{"compound": "Nb_Pd in a-Pd80Si20", "system": "avg. over sites", "method": "r2SCAN meta-GGA", "remark": "not checked against measurements; a learned potential made the glass; some hops differ from the host atom's; sites were chosen for an easy hop of the host's atom", "binding energy to a neighbouring Pd vacancy (positive if they attract) [eV]": -0.08}